Simulation summary

Within r2SCAN meta-GGA, α-AlF3 (R-3c) is found to have a total magnetic moment per atom of 0.00 μB/atom.
CsSnI3 (Pnma, #62) was studied in r²SCAN+rVV10, where its formation energy per atom equals -1.01 eV atom⁻¹.
Within r²SCAN+rVV10, TlSc2F7 (C2/m, #12) is found to have a bulk elastic modulus of 21 GPa.
Li5Ir2Ga2 (P-3m1, #164) was studied in r2SCAN meta-GGA, where its atomic volume equals 13.8 Å3/atom.